| Formula | Symmetry | Case | Theory | Remark | Result |
|---|---|---|---|---|---|
| AgC2N3 | Pnma, orthorhombic | Mg-on-Ag substitution (MgAg), 1 out of 8 | DSH | doubtful: a hybrid seldom loses a moment, so this one has probably kept a false state from its start | calculated largest Eg near the Fermi energy 3.545 eV; calculated energy gap between occupied and unoccupied states 0.000 eV; cell spin magnetic moment 0.000 μB; maximum atom-resolved spin moment 0.000 μB |
| Sc4ZnC2Bi | P-6m2, hexagonal | (11-20)-oriented surface, 6.7 Å thick layer | PBEsol | - | γ_surf 1.30 J m⁻² |
| VB2 | - | (10-11) thin film, thickness ≈ 8 Å | HSE06 | - | DOS within ~0.2 eV of EF 0.176 states/eV per atom |
| ordered In0.75Ga0.25P | I212121, orthorhombic | neutral In vacancy defect (VIn) (site 2 of 3), 32-atom supercell, referenced to the pure elements | r2SCAN | doubtful: it includes the strain energy of another functional's geometry | defect formation energy 4.59 eV |
| SrLi2AsH | Cmcm, orthorhombic | (100)-oriented surface, 4.2 Å thick layer | r2SCAN | - | EA 1.80 eV |
| TaPt2Pd | Pmmn | - | rev-vdW-DF2 | - | DOS within ~0.4 eV of EF 0.475 states/eV per atom |
| Zr3GeO8 | I-42m, tetragonal | Sn-on-Zr substitution (SnZr) (8-fold site), 1 out of 6 | DD-PBE0 | - | calculated largest Eg near the Fermi energy 5.000 eV; calculated energy gap between occupied and unoccupied states 5.000 eV |
| Cu2NiMg4 | R-3m, rhombohedral | - | rev-vdW-DF2 | - | DOS within ~0.4 eV of EF 0.382 states/eV per atom |
| SnTe3 | P4/nmm | (110) surface, 9.3 Å film | HSE06 | - | DOS within ~0.2 eV of EF 0.271 states/eV per atom |
| SrCuCo2F8 | Cmmm | (010) surface, 7.2 Å film | PBEsol | - | total magnetic moment per atom 0.58 Bohr magnetons per atom |
| InPbClI2 | - | sheet | LDA | - | VBM depth below vacuum 5.71 eV |
| ZnCd4STe4 | R3m, rhombohedral | (11-20)-oriented surface, 6.6 Å thick layer | LDA | doubtful: it includes the strain energy of another functional's geometry | γ_surf 0.42 J m⁻² |
| PdNiGe | P4/nmm | Mn substituting for Ge, 1 in 8 | PBEsol | - | lattice constant a 3.568 Å; lattice constant c 6.271 Å; average distance from the dopant site to its 9 nearest neighbors 2.529 Å; ΔV/V (per-atom volumes) 0.112 % |
| AlZn4Pt2Si | - | (11-20) thin film, ≈10-Å-thick layer, indices in the ordered crystal's lattice basis | r2SCAN | doubtful | DOS within ~0.2 eV of EF 0.244 states/eV per atom |
| M'-YTaO4 | P2/c | Fe substituting for Ta, 1 in 4 | r2SCAN | - | cell spin magnetic moment 3 μB; maximum atom-resolved spin moment 2.287 μB |
| ZnRu4Hf5 | P4/mmm, tetragonal | (101)-oriented surface, 12.6 Å thick layer | MACE-MPA-0 (machine-learned potential) | - | γ_surf 2.38 J m⁻² |
| hexagonal Nb5Si3 | - | Na-on-Nb substitution (NaNb) (8-fold site), 1 out of 20 | HSE06 | - | energy of substitution 3.45 eV |
| Hf2CBi | P63/mmc, hexagonal | (11-20)-oriented surface, 8.5 Å thick layer | HSE06 | doubtful: it includes the strain energy of another functional's geometry | γ_surf 1.65 J m⁻² |
| Ti3Bi | C2 | neutral Ti vacancy (8-fold site), 32-atom cell, Ti-rich | PBEsol | - | defect formation energy 1.04 eV |
| Al2AgZr2 | P4/mbm, tetragonal | (100)-oriented surface, 9.9 Å thick layer | r2SCAN+SOC | - | work function φ 3.79 eV |
| Ga3Ag3Mg | R-3, rhombohedral | neutral Ag vacancy defect (VAg), 28 atoms/cell | HSE12s | - | DOS within ~0.4 eV of EF 0.237 states/eV per atom |
| PtCoLa2Ge4 | Amm2, orthorhombic | (110)-oriented surface, 7.6 Å thick layer | vdW-DF | - | total magnetic moment per atom 0.04 Bohr magnetons per atom |
| V2TaGe6 | C222, orthorhombic | - | r2SCAN | - | DOS within ~0.4 eV of EF 0.425 states/eV per atom |
| AlZn2PtY4 | R-3m, rhombohedral | Ga-on-Zn substitution (GaZn), 1 out of 8 | r2SCAN | - | DOS within ~0.4 eV of EF 0.508 states/eV per atom |
| LaCaBa2Te4 | P2/m, monoclinic | - | PBEsol | - | Debye temperature from elastic constants 199.0 K |
| Sc6Ge2PTe3 | C2/m, monoclinic | - | BEEF-vdW | doubtful: it includes the strain energy of another functional's geometry | ΔEf -1.12 eV/atom |
| Hf3S4Te2 | P3m1, trigonal | neutral Hf vacancy defect (VHf) (site 3 of 3), 36 atoms/cell | rVV10 | doubtful: the cell, or its vacuum, may be too small for this result | DOS within ~0.4 eV of EF 0.244 states/eV per atom |
| Co2Si3 | P-3m1, trigonal | (0001)-oriented surface, 13.9 Å thick layer | HLE17 | - | total magnetic moment per atom 0.11 Bohr magnetons per atom |
| Au6SrGe | R-3m, rhombohedral | (11-20)-oriented surface, 10.3 Å thick layer | HSE06 | doubtful: it includes the strain energy of another functional's geometry | γ_surf 0.74 J m⁻² |
| Al8LaMg3 | P3, trigonal | neutral Al vacancy defect (VAl) (site 1 of 4), 36-atom supercell, referenced to the pure elements | r2SCAN+SOC | - | defect formation energy 0.66 eV |
| AlGa3N3As | Pm, monoclinic | - | TM | - | DOS within ~0.4 eV of EF 0.047 states/eV per atom |
| Pd4SiP | I41/amd, tetragonal | (110)-oriented surface, 6.0 Å thick layer | MS-PBEl | doubtful: it includes the strain energy of another functional's geometry | γ_surf 0.99 J m⁻² |